compound  symmetry  case  functional  remark  solute-vacancy binding energy (positive if they attract) [eV]
NiSi  Pnma  Co migration by the vacancy mechanism, on Si's site, paired with a vacancy of Si, axes b < a < c  PBEsol on r2SCAN geometries  not checked against measurements  -0.15